Simulation summary

TaCl₅ on fluorinated m-ZrO₂(-111), surface F density 18.0 × 10¹⁴ cm⁻², coverage 0.75 per nm², intact
functional: ωB97M-V//r2SCAN+rVV10
remark: not checked against measurements; the surface is metastable, as it has a lower form; a bond of the surface opens
adsorption energy (negative if bound): -1.14 eV

Zr(NMe2)4 adsorbed on bare Al(111), coverage 0.91 per nm², intact
functional: vdW-DF2
remark: the same calculation in r2SCAN+rVV10 missed its lab check; may include a relaxation of the slab itself
adsorption energy (negative if bound): -1.24 eV

CO adsorbed on low-cristobalite SiO₂(101) with a surface Cl density of 4.9 nm⁻², coverage 0.61 per nm², intact
functional: RPBE-D3//r2SCAN+rVV10
remark: not checked against measurements
adsorption energy (negative if bound): -0.13 eV

ZnEt2 adsorbed on graphite(0001), coverage 0.77 per nm², intact
functional: RPBE-D3//r2SCAN+rVV10
remark: not checked against measurements
adsorption energy (negative if bound): -0.56 eV